| Formula | System | Theory | Remark | Result |
|---|---|---|---|---|
| β-N4Si3 | hydrogen interstitial defect adjacent to a substitutional phosphorus impurity at the silicon site, charge 0 | DFT-r2SCAN | - | mean QTAIM charge q(N) of 3 atoms 1.7 Å from the centre of the defect -2.20 e; Q_N (Bader, single atom at r = 2.1 Å from the defect centre) -2.01 e; mean QTAIM charge q(Si) of 2 atoms 2.8 Å from the centre of the defect 3.08 e; mean QTAIM charge q(Si) of 2 atoms 3.0 Å from the centre of the defect 3.08 e; mean QTAIM charge q(Si) of 2 atoms 3.1 Å from the centre of the defect 3.08 e; Q_Si (Bader, single atom at r = 3.2 Å from the defect centre) 3.09 e |
| α-cristobalite SiO2(101) with 4.9 F per nm² | N atom (bonded to 2 C and Si, and to Si of the surface) of intact adsorbed SiMe3(NMe2), coverage 0.61 per nm² | r2SCAN on r2SCAN+rVV10 geometries | - | Q_Bader of N (ground state) -1.52 e; QTAIM charge of N in the presence of the core hole, including the hole's charge -1.33 e; core-hole-induced increase in the adsorbate's Bader electron count (overestimates CT) 0.13 |
| wurtzite AlN | substitutional silicon impurity at the aluminum site, charge -1 | DFT-r2SCAN | - | mean QTAIM charge q(N) of 3 atoms 1.8 Å from the centre of the defect -2.38 e; mean QTAIM charge q(Al) of 2 atoms 2.5 Å from the centre of the defect 2.38 e; Q_N (Bader, single atom at r = 2.5 Å from the defect centre) -2.30 e; mean QTAIM charge q(Al) of 2 atoms 2.8 Å from the centre of the defect 2.40 e; mean QTAIM charge q(Al) of 2 atoms 3.1 Å from the centre of the defect 2.40 e; mean QTAIM charge q(Al) of 2 atoms 3.2 Å from the centre of the defect 2.40 e |
| Ru(0001) with a quarter monolayer of atomic oxygen adsorbed at hcp hollows in a (2×2) arrangement | N atom (in H3N2; bonded to 2 H and N, and to Ru of the surface) of the adsorbed product of the step N2H4 → NHNH2* + H* (N2H4 dissociates at a bond to H), coverage 0.99 per nm² | r2SCAN on r2SCAN+rVV10 geometries | the product may have lower forms | Q_Bader of N (ground state) -0.81 e; QTAIM charge of N in the presence of the core hole, including the hole's charge -0.96 e; core-hole-induced increase in the adsorbate's Bader electron count (overestimates CT) 0.58 |
| bare GaN(10-10) | surface N atom (bonded to H and 3 Ga; level with the adsorbate-free surface's top heavy atom) beside reacted EtSH (split into C2H5S (on Ga) and H (on N)), coverage 1.01 per nm² | r2SCAN on r2SCAN+rVV10 geometries | other products may be lower | Q_Bader of N (ground state) -1.51 e; QTAIM charge of N in the presence of the core hole, including the hole's charge -1.33 e |